crystal & space group & system & theory & remark & maximum zone-center phonon frequency (no LO-TO splitting) [cm-1] \\
\hline
TiRuAl4 & Amm2 & - & SevenNet-l3i5 (machine-learned potential) & without LO-TO splitting & 360 \\
Si5GeSn4 & I-4m2, #119 & at a pressure of 4 GPa & PET-OMat-S (machine-learned potential) & without LO-TO splitting & 371 \\
Ga7NP6 & I-4m2, #119 & - & r2SCAN & without LO-TO splitting & 470 \\
Hf2AuNi & Amm2 & - & SevenNet-0 (machine-learned potential) & without LO-TO splitting & 175 \\
laitakarite (Bi4Se3) & - & -4.5% strain along [1-100], no Poisson relaxation & rVV10 & without LO-TO splitting & 161 \\
Y6Ge3Se2S & C2/m & +1.5% biaxial strain in the (001) plane & r2SCAN & without LO-TO splitting & 215 \\
scandium monotelluride (ScTe) & P-6m2, #187 & - & PBEsol & without LO-TO splitting & 223 \\
Cd2SnS3 & P-3m1, #164 & - & LDA & without LO-TO splitting & 259 \\
BaCdCu & P-6m2, #187 & - & HSE06 & without LO-TO splitting & 120 \\
copper aluminum telluride (CuAlTe2) & R3m, #160 & +4.5% strain along [1-100], no Poisson relaxation & PET-OMAD-S (machine-learned potential) & without LO-TO splitting & 350 \\
La3YS6 & P3m1, #156 & - & PBEsol & without LO-TO splitting & 294 \\
Ta9Sn2Pb & C2/m & - & r2SCAN & without LO-TO splitting & 211 \\